Q: What does DFT (PBEsol) give for the band of the C-O stretch of CO bonded to Ru (the higher in wavenumber of 2 such; one mode per cell) at the reacting site after the step O-Ru(C5H5)(CO)2* + H2O → O-Ru(OH)(CO)2* + CpH (earlier: RuCpEt(CO)2 binds at O-H and loses Et as C2H6) on α-cristobalite SiO2(101) with a single-silanol density of 4.9 nm⁻² (1.6 nm² cell) (remark: the product may have lower forms)?
A: The mean length of the bonds involved in the stretch is 1.155 Å.